Relaxed structures from a DFT study of these cases:
- a Ga dangling bond (backed by three As) with added F near the interface of HfO2 on GaAs(110)
- a Ga dangling bond (backed by three As) near the interface of HfO2 on GaAs(110)

They can include metastable forms and reference structures, such as a clean host or a free molecule. Learned potentials proposed many of the starting structures, and made any amorphous part.

A periodic cell (As48FGa48H3Hf39O78), relaxed in r2SCAN:
217
Lattice="11.3358 0 0 0 12.0234 0 -0.0142 0.5917 27.5038" pbc="T T T"
Ga 8.211 2.296 0.128
As 1.253 0.194 0.258
As 6.889 4.386 0.285
As 0.949 4.241 0.477
Ga 2.653 10.211 0.543
Ga 8.678 10.389 0.458
Ga 2.504 2.354 0.647
Ga 8.47 6.193 0.604
As 7.296 8.348 0.634
As 1.267 8.159 0.716
Ga 2.527 6.063 0.795
Ga 5.802 0.207 2.162
As 9.766 2.212 2.236
Ga -0.001 0.285 2.384
As 4.249 2.177 2.373
Ga 5.629 4.226 2.392
As 4.27 10.277 2.365
As 4.245 6.225 2.486
Ga 5.643 8.262 2.478
As 9.94 10.303 2.536
Ga 11.14 4.193 2.589
As 9.84 6.247 2.601
Ga 11.229 8.249 2.699
As 7.011 0.215 4.338
Ga 8.456 2.188 4.325
As 1.396 0.248 4.419
Ga 2.871 2.2 4.434
As 1.414 4.199 4.433
As 7.029 4.191 4.418
Ga 2.833 10.278 4.404
Ga 2.817 6.225 4.496
Ga 8.387 6.226 4.537
As 7.03 8.258 4.493
Ga 8.451 10.273 4.479
As 1.432 8.248 4.559
As 9.886 2.216 6.346
Ga 5.644 0.208 6.376
Ga 11.315 0.224 6.449
Ga 5.645 4.207 6.448
Ga 11.32 4.211 6.422
As 4.205 10.25 6.438
As 4.233 2.207 6.463
As 4.244 6.222 6.489
As 9.891 6.218 6.47
Ga 11.31 8.231 6.531
Ga 5.625 8.254 6.487
As 9.899 10.238 6.472
As 7.081 0.192 8.363
Ga 8.482 2.212 8.364
As 1.424 4.219 8.396
As 7.059 4.209 8.45
As 1.372 0.212 8.486
Ga 2.81 2.195 8.47
Ga 2.834 6.223 8.502
Ga 8.477 6.218 8.472
As 1.41 8.214 8.511
As 7.063 8.235 8.473
Ga 2.795 10.244 8.455
Ga 8.512 10.22 8.498
As 9.948 2.227 10.338
Ga 5.649 12.213 10.345
Ga 0.036 4.221 10.384
Ga 5.605 4.2 10.445
As 4.214 2.177 10.48
As 4.239 6.231 10.521
As 9.905 6.197 10.46
Ga 0.026 8.167 10.537
Ga 5.625 8.26 10.462
As 4.174 10.241 10.468
As 9.969 10.184 10.507
Ga -0.006 12.233 10.546
As 7.257 12.199 12.207
Ga 8.473 2.292 12.257
As 1.505 4.185 12.34
As 7.01 4.21 12.439
Ga 8.366 6.231 12.369
As 7.005 8.247 12.462
Ga 8.554 10.137 12.505
Ga 2.719 10.228 12.498
Ga 2.896 2.148 12.591
As 1.44 8.131 12.568
As 1.348 12.249 12.638
Ga 2.954 6.159 12.651
Ga 5.66 12.116 13.938
As 9.997 2.335 14.203
Ga 11.307 4.492 14.16
As 9.664 6.246 14.41
Ga 11.173 8.197 14.422
As 4.142 10.241 14.41
Ga 5.687 4.173 14.533
Ga 5.631 8.257 14.517
As 4.33 2.079 14.576
Ga 11.113 12.227 14.629
As 9.781 10.192 14.687
As 4.28 6.193 14.753
H 8.943 2.398 15.286
O 1.142 5.03 15.447
O 6.492 11.679 15.587
H 6.584 8.481 15.733
O 7.036 4.135 15.948
O 0.419 8.011 16.312
O 0.096 0.719 16.508
Hf 4.388 11.923 16.623
Hf 8.35 5.619 16.742
Hf 1.588 6.245 16.825
O 8.686 7.886 17.226
O 9.091 3.82 17.298
Hf 10.268 9.057 17.343
O 6.555 6.305 17.433
Hf 7.261 11.613 17.37
O 3.098 1.183 17.471
O 5.877 1.192 17.463
O 2.754 10.742 17.487
Hf 10.409 2.326 17.645
Hf 6.949 2.864 17.602
O 3.264 7.485 17.639
O 8.547 1.309 17.662
O 2.918 4.912 17.699
O 5.397 10.506 17.771
O 9.006 10.655 17.812
O 5.117 3.774 17.852
Hf 4.667 5.939 18.014
O 0.273 5.539 18.07
Hf 1.312 12.18 18.054
O 1.1 2.459 18.204
Hf 3.223 3.019 18.381
Hf 3.735 9.289 18.481
O 0.095 10.405 18.68
O 8.745 5.942 18.757
Hf 7.452 7.566 18.948
O 10.824 0.923 19.126
O 10.655 7.931 19.066
O 5.312 7.765 19.244
O 7.272 11.782 19.479
O 7.207 3.213 19.638
Hf 9.348 11.675 19.608
O 10.446 3.455 19.677
Hf 10.576 5.928 19.661
O 2.184 9.052 19.872
O 7.745 9.276 19.895
O 1.948 0.655 19.976
O 4.373 2.12 20.017
O 4.995 5.229 19.958
O 2.278 3.746 20.057
O 4.232 10.362 20.22
Hf 0.75 2.396 20.437
Hf 0.196 9.136 20.388
Hf 6.31 10.467 20.649
O 7.292 6.823 20.847
Hf 5.573 3.43 20.923
Hf 8.81 3.386 20.937
O 8.95 1.238 20.971
O 0.703 6.372 21.067
O 10.166 10.584 21.09
Hf 3.525 0.555 21.211
O 9.449 5.271 21.252
Hf 5.296 6.769 21.275
O 3.323 7.039 21.47
Hf 2.277 5.147 21.599
O 5.46 12.091 21.611
O 10.073 8.006 21.699
Hf 3.154 9.138 21.747
O 5.319 8.809 21.885
O 0.181 1.256 22.08
O 0.905 3.67 22.12
O 7.253 4.328 22.12
O 4.15 4.263 22.175
O 1.172 8.891 22.246
O 7.569 10.847 22.339
O 2.923 1.844 22.536
Hf 8.22 6.248 22.604
O 3.084 11.039 22.56
O 5.974 2.303 22.683
Hf 9.224 9.553 22.738
Hf 9.682 0.877 22.86
O 9.349 2.97 22.859
Hf 0.242 7.215 23.102
O 5.934 6.492 23.182
O 1.8 5.837 23.44
O 7.774 8.259 23.361
Hf 6.286 12.262 23.407
Hf 0.978 2.377 23.74
O 10.04 6.013 23.658
O 10.054 11.124 23.795
Hf 4.276 3.036 23.889
Hf 5.832 8.631 23.921
O 3.551 8.806 23.95
Hf 7.638 3.183 24.023
O 7.934 1.128 24.063
O 10.281 8.585 24.181
O 5.565 10.587 24.305
O 4.608 0.944 24.475
O 7.846 5.307 24.506
Hf 3.435 11.363 24.546
O 10.731 1.432 24.606
O 4.052 5.071 24.621
O 1.736 12.419 24.646
O 2.503 3.126 24.8
O 0.263 4.165 24.934
O 5.937 3.504 25.011
Hf 5.835 5.657 25.192
O 0.894 7.277 25.2
O 0.981 9.869 25.328
Hf 2.153 5.128 25.364
Hf 9.904 5.063 25.431
Hf 11.313 11.653 25.382
O 5.681 7.597 25.565
Hf 2.564 8.506 25.665
O 8.859 3.372 25.814
Hf 10.738 8.571 26.088
O 3.42 10.306 26.313
O 3.12 6.733 26.454
O 9.716 6.812 26.571
O 10.007 10.44 26.593
F 3.525 3.957 26.89
H 6.38 8.945 26.944
As 7.026 0.737 27.486

A periodic cell (As48FGa48H3Hf39O78), relaxed in r2SCAN:
217
Lattice="11.3358 0 0 0 12.0234 0 -0.0142 0.5917 27.5038" pbc="T T T"
Ga 8.212 2.271 0.098
As 1.252 0.086 0.291
As 6.915 4.381 0.283
As 1.314 4.056 0.434
Ga 2.772 2.046 0.465
Ga 8.702 10.377 0.475
Ga 8.508 6.174 0.634
Ga 2.667 10.136 0.58
As 1.28 8.081 0.722
As 7.34 8.325 0.651
Ga 2.626 6.04 0.809
Ga 5.865 0.17 2.177
As 9.816 2.175 2.195
Ga 0.022 0.234 2.404
As 4.33 2.119 2.365
Ga 5.678 4.19 2.399
As 4.315 10.24 2.374
Ga 11.302 4.085 2.472
As 4.323 6.21 2.505
Ga 5.707 8.241 2.503
As 9.954 6.144 2.567
As 9.967 10.254 2.551
Ga 11.257 8.204 2.705
As 7.08 0.169 4.343
Ga 8.518 2.155 4.305
As 1.439 0.212 4.422
Ga 2.925 2.159 4.408
As 7.08 4.145 4.418
As 1.471 4.153 4.408
Ga 2.875 10.238 4.406
Ga 2.862 6.188 4.491
Ga 8.475 6.152 4.508
As 7.11 8.197 4.497
Ga 8.503 10.224 4.502
As 1.472 8.208 4.558
As 9.929 2.18 6.34
Ga 5.692 0.172 6.368
As 4.275 2.167 6.449
Ga 0.033 4.17 6.4
Ga 5.686 4.168 6.444
As 4.258 10.207 6.432
Ga 0.025 0.19 6.452
As 4.284 6.182 6.488
As 9.94 6.176 6.467
Ga 0.019 8.191 6.532
Ga 5.678 8.204 6.479
As 9.95 10.2 6.485
Ga 8.517 2.18 8.358
As 1.461 4.185 8.386
Ga 2.837 10.209 8.45
As 7.116 12.183 8.363
Ga 2.848 2.162 8.458
As 7.091 4.176 8.451
Ga 2.87 6.189 8.501
Ga 8.512 6.183 8.464
As 1.448 8.18 8.515
As 7.099 8.201 8.475
Ga 8.546 10.187 8.5
As 1.412 12.202 8.488
As 9.975 2.2 10.338
Ga 5.677 12.187 10.342
Ga 0.064 4.195 10.372
Ga 5.632 4.173 10.446
As 4.24 2.152 10.475
As 4.264 6.204 10.526
As 9.931 6.169 10.458
Ga 0.054 8.14 10.536
Ga 5.651 8.231 10.461
As 4.203 10.214 10.471
As 9.996 10.157 10.51
Ga 0.022 12.205 10.544
As 7.276 12.181 12.21
Ga 8.494 2.274 12.258
As 1.519 4.168 12.338
As 7.026 4.188 12.447
Ga 8.385 6.207 12.367
As 7.026 8.226 12.464
Ga 8.57 10.12 12.501
Ga 2.739 10.206 12.499
Ga 2.906 2.128 12.579
As 1.456 8.11 12.573
As 1.364 12.227 12.64
Ga 2.972 6.139 12.656
Ga 5.668 12.103 13.934
As 10.012 2.329 14.212
Ga 11.321 4.489 14.16
As 9.666 6.231 14.419
Ga 11.176 8.186 14.422
As 4.156 10.227 14.415
Ga 5.687 4.158 14.54
Ga 5.644 8.24 14.517
As 4.334 2.061 14.565
Ga 11.124 12.222 14.635
As 9.794 10.186 14.682
As 4.291 6.179 14.759
H 8.959 2.382 15.299
O 1.161 5.045 15.435
O 6.491 11.698 15.592
H 6.596 8.466 15.734
O 7.011 4.123 15.97
O 0.401 8.012 16.318
O 0.081 0.725 16.519
Hf 4.362 11.942 16.618
Hf 8.318 5.615 16.746
Hf 1.559 6.248 16.837
O 8.655 7.894 17.216
O 9.049 3.82 17.32
Hf 10.236 9.065 17.33
Hf 7.224 11.617 17.383
O 3.082 1.203 17.481
O 5.847 1.204 17.475
O 6.519 6.295 17.451
O 2.728 10.763 17.48
Hf 10.386 2.341 17.649
O 3.234 7.49 17.638
O 8.53 1.312 17.716
Hf 6.911 2.875 17.651
O 2.877 4.921 17.736
O 5.369 10.515 17.76
O 8.965 10.653 17.812
O 5.082 3.796 17.86
O 0.218 5.532 18.05
Hf 4.626 5.94 18.044
Hf 1.295 12.204 18.068
O 1.078 2.478 18.209
Hf 3.216 3.024 18.41
Hf 3.702 9.304 18.471
O 0.059 10.433 18.67
O 8.717 5.958 18.751
Hf 7.42 7.573 18.936
O 10.813 0.944 19.136
O 10.637 7.944 19.052
O 5.272 7.753 19.244
O 7.237 11.793 19.49
Hf 9.318 11.707 19.589
O 7.115 3.234 19.688
O 10.404 3.469 19.671
Hf 10.551 5.938 19.657
O 2.148 9.078 19.857
O 7.686 9.274 19.902
O 1.936 0.689 19.997
O 4.856 5.218 20.034
O 4.344 2.152 20.078
O 2.252 3.743 20.072
O 4.212 10.353 20.211
Hf 0.705 2.421 20.434
Hf 0.159 9.17 20.368
Hf 6.274 10.489 20.658
O 7.242 6.807 20.827
Hf 8.758 3.394 20.922
O 8.916 1.254 20.961
Hf 5.495 3.452 21.071
O 0.675 6.371 21.054
O 10.122 10.616 21.081
O 9.397 5.282 21.231
Hf 3.476 0.614 21.28
Hf 5.256 6.813 21.265
O 3.282 7.071 21.468
Hf 2.299 5.149 21.583
O 5.409 12.099 21.642
O 10.047 8.041 21.668
Hf 3.119 9.166 21.733
O 5.286 8.832 21.889
O 0.157 1.274 22.073
O 0.873 3.704 22.111
O 7.212 4.322 22.14
O 1.133 8.925 22.229
O 4.078 4.239 22.343
O 7.539 10.86 22.346
O 2.882 1.856 22.648
Hf 8.174 6.254 22.583
O 3.041 11.052 22.567
Hf 9.192 9.569 22.73
Hf 9.658 0.879 22.846
O 5.917 2.297 22.783
O 9.324 2.978 22.842
Hf 0.204 7.243 23.051
O 5.856 6.495 23.188
O 7.739 8.259 23.331
O 1.785 5.899 23.388
Hf 6.263 12.254 23.428
O 9.987 6.067 23.613
Hf 0.917 2.43 23.728
O 10.039 11.132 23.788
Hf 5.802 8.638 23.923
O 3.527 8.833 23.948
Hf 7.61 3.166 24.014
O 7.924 1.121 24.057
Hf 4.21 2.976 24.159
O 10.25 8.601 24.176
O 5.549 10.58 24.322
O 4.593 0.898 24.524
O 7.818 5.328 24.481
O 10.701 1.443 24.604
Hf 3.397 11.347 24.561
O 1.721 12.434 24.682
O 2.346 3.254 24.834
O 0.144 4.252 24.899
O 3.998 5.021 24.881
O 5.966 3.555 25.043
Hf 5.817 5.676 25.202
O 0.875 7.28 25.169
Hf 2.007 5.268 25.294
O 0.963 9.877 25.326
Hf 9.791 5.11 25.383
Hf 11.298 11.674 25.382
O 5.682 7.618 25.578
Hf 2.547 8.534 25.669
O 8.821 3.37 25.79
Hf 10.73 8.584 26.076
O 3.421 10.297 26.328
O 3.097 6.782 26.441
F 4.005 2.607 26.574
O 9.737 6.804 26.576
O 10.01 10.438 26.597
H 6.423 8.876 26.961
As 7.047 0.7 27.484

A periodic cell (As48FGa48H3Hf39O78), relaxed in HSE06:
217
Lattice="11.3358 0 0 0 12.0234 0 -0.0142 0.5917 27.5038" pbc="T T T"
Ga 8.216 2.275 0.095
As 1.252 0.089 0.292
As 6.92 4.384 0.28
As 1.323 4.058 0.438
Ga 2.775 2.047 0.469
Ga 8.706 10.377 0.467
Ga 8.516 6.175 0.635
Ga 2.67 10.142 0.575
As 1.283 8.084 0.723
As 7.341 8.323 0.65
Ga 2.633 6.042 0.804
Ga 5.871 0.173 2.176
As 9.816 2.179 2.188
Ga 0.021 0.237 2.402
As 4.334 2.12 2.368
Ga 5.681 4.192 2.395
As 4.317 10.245 2.372
Ga 11.306 4.087 2.471
As 4.328 6.215 2.504
Ga 5.709 8.245 2.502
As 9.967 10.255 2.547
As 9.961 6.145 2.568
Ga 11.259 8.208 2.708
As 7.083 0.174 4.341
Ga 8.523 2.159 4.301
As 1.44 0.216 4.42
Ga 2.929 2.162 4.409
As 7.083 4.148 4.415
As 1.475 4.155 4.406
Ga 2.878 10.244 4.403
Ga 2.866 6.191 4.488
Ga 8.478 6.156 4.507
As 7.114 8.201 4.495
Ga 8.505 10.228 4.501
As 1.479 8.213 4.556
As 9.932 2.185 6.335
Ga 5.696 0.177 6.367
Ga 0.037 4.175 6.398
Ga 5.69 4.172 6.443
As 4.261 10.212 6.43
Ga 0.028 0.196 6.451
As 4.279 2.171 6.45
As 4.287 6.186 6.485
As 9.945 6.181 6.464
Ga 0.023 8.196 6.53
Ga 5.681 8.209 6.477
As 9.954 10.205 6.483
Ga 8.521 2.186 8.354
As 1.466 4.19 8.383
As 7.095 4.181 8.45
Ga 2.84 10.216 8.447
As 7.121 12.188 8.361
As 1.414 0.184 8.488
Ga 2.852 2.167 8.459
Ga 2.875 6.194 8.498
Ga 8.516 6.189 8.462
As 1.453 8.186 8.512
As 7.103 8.207 8.472
Ga 8.551 10.193 8.498
As 9.979 2.208 10.334
Ga 5.681 12.193 10.34
Ga 0.068 4.202 10.37
Ga 5.635 4.18 10.444
As 4.244 2.157 10.475
As 4.268 6.212 10.522
As 9.935 6.175 10.455
Ga 0.059 8.145 10.533
Ga 5.654 8.239 10.456
As 4.204 10.222 10.47
As 10.002 10.162 10.507
Ga 0.025 12.212 10.545
As 7.289 12.186 12.201
Ga 8.497 2.284 12.253
As 1.527 4.175 12.333
As 7.027 4.196 12.447
Ga 8.388 6.215 12.363
As 7.028 8.232 12.459
Ga 8.577 10.122 12.499
Ga 2.741 10.214 12.498
Ga 2.909 2.133 12.577
As 1.46 8.116 12.571
As 1.365 12.236 12.642
Ga 2.978 6.147 12.651
Ga 5.684 12.105 13.927
As 10.018 2.346 14.202
Ga -0.003 4.502 14.157
As 9.673 6.243 14.412
Ga 11.185 8.197 14.423
As 4.165 10.237 14.409
Ga 5.691 4.162 14.543
Ga 5.646 8.246 14.512
As 4.347 2.059 14.554
Ga 11.127 12.239 14.635
As 9.802 10.197 14.676
As 4.291 6.185 14.755
H 8.976 2.411 15.299
O 1.154 5.055 15.444
O 6.477 11.706 15.6
H 6.606 8.464 15.73
O 7.007 4.13 15.977
O 0.402 8.026 16.317
O 0.082 0.748 16.515
Hf 4.362 11.958 16.613
Hf 8.317 5.62 16.743
Hf 1.567 6.262 16.835
O 8.654 7.898 17.213
O 9.041 3.821 17.319
Hf 10.23 9.071 17.328
Hf 7.217 11.62 17.387
O 3.08 1.222 17.472
O 5.852 1.209 17.477
O 6.523 6.3 17.454
O 2.731 10.785 17.48
O 3.238 7.5 17.638
O 8.532 1.316 17.723
Hf 10.384 2.349 17.651
Hf 6.91 2.881 17.656
O 2.885 4.932 17.728
O 5.362 10.528 17.757
O 8.96 10.658 17.809
O 5.084 3.804 17.87
Hf 4.629 5.948 18.042
O 0.235 5.561 18.062
Hf 1.299 12.226 18.065
O 1.078 2.486 18.211
Hf 3.213 3.038 18.41
Hf 3.698 9.319 18.468
O 8.723 5.965 18.741
O 0.048 10.448 18.667
Hf 7.422 7.573 18.93
O 10.82 0.957 19.131
O 10.634 7.961 19.055
O 5.272 7.751 19.239
O 7.245 11.792 19.489
Hf 9.322 11.723 19.579
O 7.116 3.236 19.691
O 10.404 3.476 19.668
Hf 10.552 5.955 19.657
O 2.146 9.1 19.856
O 7.663 9.275 19.89
O 1.942 0.708 19.992
O 4.857 5.229 20.035
O 4.337 2.166 20.08
O 2.247 3.76 20.066
O 4.217 10.35 20.207
Hf 0.706 2.433 20.429
Hf 0.155 9.189 20.367
Hf 6.274 10.494 20.658
O 7.24 6.811 20.823
Hf 8.758 3.404 20.919
O 8.926 1.264 20.959
Hf 5.494 3.464 21.067
O 0.672 6.371 21.06
O 10.111 10.624 21.074
O 9.39 5.293 21.226
Hf 3.478 0.627 21.279
Hf 5.256 6.829 21.254
O 3.284 7.08 21.465
Hf 2.297 5.155 21.588
O 5.408 12.109 21.633
O 10.057 8.061 21.665
Hf 3.115 9.174 21.732
O 5.28 8.84 21.889
O 0.158 1.289 22.067
O 0.886 3.705 22.111
O 7.211 4.325 22.136
O 1.133 8.932 22.22
O 4.079 4.244 22.34
O 7.529 10.859 22.345
Hf 8.166 6.259 22.581
O 3.043 11.063 22.554
O 2.882 1.862 22.651
Hf 9.193 9.581 22.729
Hf 9.663 0.896 22.846
O 5.915 2.308 22.782
O 9.316 2.986 22.838
Hf 0.199 7.252 23.046
O 5.862 6.51 23.18
O 7.74 8.268 23.324
O 1.783 5.915 23.387
Hf 6.262 12.265 23.419
O 9.977 6.083 23.611
Hf 0.935 2.423 23.721
O 10.035 11.146 23.782
Hf 5.805 8.648 23.916
O 7.922 1.131 24.044
Hf 7.607 3.174 24.012
O 3.523 8.867 23.954
Hf 4.212 2.985 24.151
O 10.249 8.612 24.171
O 5.549 10.591 24.315
O 4.595 0.902 24.508
O 7.816 5.331 24.474
O 10.713 1.448 24.594
Hf 3.407 11.344 24.552
O 1.722 12.426 24.678
O 2.349 3.266 24.827
O 0.148 4.272 24.904
O 3.997 5.028 24.875
O 5.963 3.57 25.034
Hf 5.814 5.684 25.192
O 0.873 7.292 25.165
Hf 2.004 5.275 25.288
O 0.955 9.879 25.334
Hf 9.79 5.12 25.377
Hf 11.3 11.677 25.377
O 5.688 7.626 25.565
Hf 2.539 8.543 25.673
O 8.819 3.382 25.788
Hf 10.729 8.588 26.07
O 3.414 10.306 26.324
O 3.091 6.789 26.435
F 4.002 2.604 26.58
O 9.736 6.808 26.574
O 10.009 10.442 26.59
H 6.43 8.849 26.957
As 7.052 0.702 27.486
